Calculated properties

crystal  space group  case  method  remark  result
Li13Sn5  P-3m1  at 3 GPa  r²SCAN  -  near-Fermi-level density of states (DOS, window half-width ≈ 0.4 eV) 0.167 states/eV per atom
trigonal Sn3S5Se  P3m1  ε_biax = -0.75% in the (0001) plane  PBE+D3(BJ)  -  out-of-plane strain ε⊥ for the (0001) orientation 0.680 %
orthorhombic Sn8AuPd  C222  -  PW91  -  near-Fermi-level density of states (DOS, window half-width ≈ 0.2 eV) 0.428 states/eV per atom
hexagonal Cd2MgSe3  P6_3mc  -  DFT-LDA  doubtful: it includes the strain energy of another functional's geometry  configurational energy relative to the ordered P3m1 structure containing 33% unlike pairs 0.181 meV/atom
orthorhombic tellurium(IV) fluoride (TeF4)  P2_12_12_1  applied [001]–[010] shear of +1.5%  HSE06@PBE  -  calculated minimum vertical band gap 5.207 eV
tetragonal RuMnV2  P4/mmm  -  DFT-LDA  -  near-Fermi-level density of states (DOS, window half-width ≈ 0.2 eV) 0.815 states/eV per atom; Fermi velocity averaged over the Fermi surface 2.990 10⁵ m/s
tetragonal SnGeP2  I-42d  -  PET-MAD-S 1.6 (machine-learned potential)  without LO-TO splitting  highest-frequency Γ mode without LO–TO splitting 352 cm⁻¹
Nb4C3Si MAX phase  -  -  GGA-PBEsol  -  E_form -0.66 eV/atom
Ga4NSb3  P-4m2  -  DFT-LDA  -  near-Fermi-level density of states (DOS, window half-width ≈ 0.2 eV) 0.212 states/eV per atom
MgCu2-type Al2Sr  Fd-3m  -  GGA-PBEsol  -  volume per atom 22.9 A^3/atom
rhombohedral lead(II) titanate (PbTiO3)  R3m  [0001] axis strained by +2%, remaining dimensions unchanged  GW (G0W0@PBE)  -  calculated bandgap energy 3.79 eV
orthorhombic Pb2Cs2Cl5Br  Cmmm  -  GGA-PBEsol  -  hole conductivity effective mass (directional harmonic mean) 0.197 mₑ
Li2Fe3B  P4332  -  GGA-PBE  -  unit-cell parameter a 6.410 Å
hexagonal Ni5Co3Ru2  P-6m2  in the unit cell of Ru2Co3Cu5  GGA-PBE  -  mean nearest-neighbour distance 2.541 Å; mean Ni-site bond distance (CN = 12) 2.570 Å
orthorhombic NbTaO4  Pmmm  -  r²SCAN  -  E_form -2.82 eV/atom
BaSrHfSnO6  P4/n  -  SevenNet-l3i5 (machine-learned potential)  -  largest normal-mode wavenumber at the simulation cell's Brillouin-zone center 777.2 cm⁻¹; energy relative to the ordered I-4 structure -1.759 meV/atom